First-principles data

OH-terminated α-cristobalite SiO2(101) with 4.9 single Si-OH groups per nm², band of the antisymmetric Si-C stretch of CH3 bonded to Si (mixed with the rock of CH3 bonded to Si; skeletal bend at Si bonded to two C, N and O; one mode per cell) at the reacting site after the step O-H* + SiMe3(NEt2) → O-SiMe2(NEt2)* + CH4, cell area 1.6 nm² by r²SCAN+rVV10 (remark: such values missed their lab check in r2SCAN+rVV10; the product may have lower forms) -> harmonic frequency 803 cm-1